Computed values

When tetragonal La₄Zn₂O in I4/mmm is calculated with MACE-MPA-0 (machine-learned potential), the average volume per atom is 26.8 A^3/atom.
When Hf3SSe5 in Cm is calculated with HSE06+D3, the average volume per atom is 25.1 A^3/atom.
We ran HSE on monoclinic LiPoO₂Br in P2₁/m and found that its average volume per atom is 18.8 A^3/atom.
When YGaF6 in Fm-3m is calculated with r²SCAN+D3(BJ)-ATM, the average volume per atom is 16.6 A^3/atom.